With DFT-PBEsol, we obtain for monoclinic LaAu$_3$Ge (#8) an a of 7.279 Å, a cell length b of 6.481 Å, a c lattice constant of 5.368 Å, a density of 12.75 g/cm³, a mean NN distance of 2.653 Å and a β angle of the conventional unit cell of 124.4 deg.

Calculations on IrB (P4/nmm) with DFT-r2SCAN yield an a of 2.860 Å, a c lattice constant of 5.223 Å, a density of 15.78 g/cm³ and a mean NN distance of 2.074 Å.

Calculations on tetragonal FeCuAl (#129) with DFT-r2SCAN yield an a of 2.967 Å, a c lattice constant of 8.394 Å, a density of 6.580 g/cm³ and a mean NN distance of 2.494 Å.

With DFT-r2SCAN, we obtain for rhombohedral Pt$_4$Cu$_3$ (#146) an a of 7.132 Å, a c lattice constant of 6.597 Å, a density of 16.64 g/cm³ and a mean NN distance of 2.664 Å.

With DFT-PBEsol, we obtain for monoclinic InAl$_3$P$_4$ (#6) an a of 6.455 Å, a cell length b of 3.930 Å, a c lattice constant of 6.804 Å, a density of 3.075 g/cm³, a mean NN distance of 2.382 Å and a β angle of the conventional unit cell of 90.06 deg.

Calculations on SrPtTeO6 (P312) (-3% biaxial strain in the (0001) plane) with DFT-r2SCAN yield an a of 5.075 Å, a c lattice constant of 5.584 Å, a density of 6.751 g/cm³, a mean NN distance of 2.000 Å, a shortest O nearest-neighbour distance of 1.929 Å and a distance from O to its farthest first-shell neighbor of 1.994 Å.

With DFT-r2SCAN, we obtain for tetragonal Ti$_2$NiAu (#99) an a of 3.166 Å, a c lattice constant of 6.024 Å, a density of 9.664 g/cm³ and a mean NN distance of 2.620 Å.

With HSE06+D3, we obtain for hexagonal boron trichloride (#176) (under 1 GPa) an a of 5.990 Å, a c lattice constant of 6.411 Å, a density of 1.953 g/cm³, a mean NN distance of 1.730 Å, a shortest B nearest-neighbour distance of 1.730 Å and a distance from B to its farthest first-shell neighbor of 1.730 Å. As measured, BCl3 (BCl3 type, P63/m) at ambient pressure has a = 6.14, c = 6.603 Å (90 K). As measured, BCl3 (hexagonal, P63) at ambient pressure has a density of 1.8 g/cm³ (calculated from crystal structure).